{"formula": "Pt2STe (010) surface", "sg": "#11", "case": "3.8 Å thin film", "xc": "PBEsol", "average DOS within approximately ±0.2 eV of the Fermi level [states/eV per atom]": 0.584}
{"formula": "Tl2As2TiS6 (10-10) surface", "sg": "#147", "case": "5.7 Å thin film", "xc": "PBE", "calculated minimum vertical band gap [eV]": 0.952}